Simulation summary

crystal; space group; system; theory; remark; result
TiP2O6F2; P-3; Si substituting for P, 1 in 6; r2SCANh; -; calculated highest occupied to lowest unoccupied eigenvalue gap 0.000 eV
ordered Ga0.25Al0.75As0.625Sb0.375; Cm; V_As^{0} (site 3 of 5), supercell size: 32 atoms; DFT-HSE06; -; calculated highest occupied to lowest unoccupied eigenvalue gap 0.000 eV
In2Ga3P3Sb2; Cm; neutral P vacancy (next to 4 Ga), 30-atom cell; DFT-PBEsol; -; calculated highest occupied to lowest unoccupied eigenvalue gap 0.000 eV
Ga4NP2As; P-4m2; Si_As, 1/4 substitution; DFT-PBEsol; -; calculated highest occupied to lowest unoccupied eigenvalue gap 0.000 eV
wurtzite InAs; P63mc; Pd substituting for In, 25% Pd; vdW-DF3-opt1; -; calculated highest occupied to lowest unoccupied eigenvalue gap 0.000 eV
ordered Sn0.75Ge0.25S0.75Se1.25; P3m1; V_Se^{0} (site 3 of 5), supercell size: 48 atoms; r2SCAN+rVV10; -; calculated highest occupied to lowest unoccupied eigenvalue gap 0.000 eV
Gd2V2O7; P-1; Vac_V^{0} (4-fold site), supercell size: 44 atoms; DFT-HSE06; not the ground state; "calculated highest occupied to lowest unoccupied eigenvalue gap 2.109 eV; net spin magnetic moment per cell 59 μ_B; largest local spin magnetic moment μ_spin 6.926 μ_B"
In5GaAs5Sb; Cm; -; BEEF-vdW; doubtful: the k-points may have missed a band edge, or a crossing of bands; calculated highest occupied to lowest unoccupied eigenvalue gap 0.039 eV
graphite (C); P63/mmc; Cl_C (site 1 of 2), 1/48 substitution; DFT-HSE06; -; calculated highest occupied to lowest unoccupied eigenvalue gap 0.000 eV
HgB2SnO6; R-3; V_B^{0}, supercell size: 40 atoms; DFT-HSE06; -; "calculated highest occupied to lowest unoccupied eigenvalue gap 1.998 eV; net spin magnetic moment per cell 3 μ_B; largest local spin magnetic moment μ_spin 0.866 μ_B"
perovskite CuSeO3; -; Te_Se, doped with 25% tellurium; HSE12; -; "calculated highest occupied to lowest unoccupied eigenvalue gap 3.745 eV; net spin magnetic moment per cell 4 μ_B; largest local spin magnetic moment μ_spin 0.780 μ_B"
GaAlNP; Pmn21; -; DFT (LDA); -; calculated highest occupied to lowest unoccupied eigenvalue gap 0.000 eV
IrP2; P21/c; Ni_Ir, 1/12 substitution; DFT-PBEsol; -; calculated highest occupied to lowest unoccupied eigenvalue gap 0.000 eV
HfPtGe; Pnma; As substituting for Ge, 1 in 8; DFT-HSE06; -; calculated highest occupied to lowest unoccupied eigenvalue gap 0.000 eV
ordered Sn0.1875Ge0.6875Si0.125; P3m1; C_Ge (site 8 of 11), 1/33 substitution; DFT-r2SCAN; -; calculated highest occupied to lowest unoccupied eigenvalue gap 0.000 eV
RuAl2; Fddd; Ca_Ru, 1/8 substitution; WC; -; calculated highest occupied to lowest unoccupied eigenvalue gap 0.000 eV
CdZnSn2As4; I-4; In substituting for Zn, 1 in 5; DFT-PBEsol; -; calculated highest occupied to lowest unoccupied eigenvalue gap 0.000 eV
chalcopyrite CuInS2; I-42d; W substituting for In, 1 in 10; HISS; -; "calculated highest occupied to lowest unoccupied eigenvalue gap 0.944 eV; net spin magnetic moment per cell 1 μ_B; largest local spin magnetic moment μ_spin 0.629 μ_B"
Hg2GeSiAs4; I-4; Ag substituting for Hg (site 1 of 2), 1 in 8; DFT-HSE06; -; calculated highest occupied to lowest unoccupied eigenvalue gap 0.000 eV
stannite Cu2HgGeS4; I-42m; B substituting for Hg, 1 in 4; r2SCAN-L; -; calculated highest occupied to lowest unoccupied eigenvalue gap 0.000 eV
Cd3Hg3SeTe5; P3m1; V_Cd^{0} (site 2 of 3), supercell size: 36 atoms; TASK; doubtful: the moment doesn't fit the electron count, so bands are partly filled on this k-mesh; calculated highest occupied to lowest unoccupied eigenvalue gap 0.000 eV
In4Ga4PSb7; Pm; neutral Sb vacancy (site 3 of 7), 32-atom cell; r2SCAN+rVV10; -; calculated highest occupied to lowest unoccupied eigenvalue gap 0.000 eV
AuGaTe2; P1; Si_Ga (next to 1 Au and 4 Te), 1/8 substitution; r2SCAN+D3(BJ)-ATM; -; calculated highest occupied to lowest unoccupied eigenvalue gap 0.000 eV
HfSiC2; P-4m2; P_Si, 1/8 substitution; DFT-r2SCAN; -; calculated highest occupied to lowest unoccupied eigenvalue gap 0.000 eV
stannite-type Cu2ZnGeTe4; -; -; DFT-HSE06; -; calculated highest occupied to lowest unoccupied eigenvalue gap 0.403 eV
Bi2O2Te; I4/mmm; In_Bi, doped with 25% indium; WC; -; calculated highest occupied to lowest unoccupied eigenvalue gap 0.000 eV
PbSnS2; R-3m; Cu substituting for Sn, 25% Cu; DFT-PBEsol; -; calculated highest occupied to lowest unoccupied eigenvalue gap 0.000 eV
SnGeSSe3; P3m1; In substituting for Ge (next to 6 Se), 1 in 6; BEEF-vdW; -; calculated highest occupied to lowest unoccupied eigenvalue gap 0.000 eV
Ba2CuWO6; I4/mmm; V_Ba^{0}, supercell size: 30 atoms; DFT-HSE06; -; "calculated highest occupied to lowest unoccupied eigenvalue gap 0.000 eV; net spin magnetic moment per cell 1.003 μ_B; largest local spin magnetic moment μ_spin 0.705 μ_B"
rock-salt SnSe; Fm-3m; Ru substituting for Sn, 1 in 16; DFT-PBEsol; -; calculated highest occupied to lowest unoccupied eigenvalue gap 0.000 eV
CaCoAsO4F; C2/c; neutral Ca vacancy, 32-atom cell; DFT-HSE06; -; "calculated highest occupied to lowest unoccupied eigenvalue gap 0.668 eV; net spin magnetic moment per cell 14 μ_B; largest local spin magnetic moment μ_spin 3.223 μ_B"
Ba2MnWO6; I4/mmm; -; DFT-r2SCAN; not the ground state; calculated highest occupied to lowest unoccupied eigenvalue gap 0.979 eV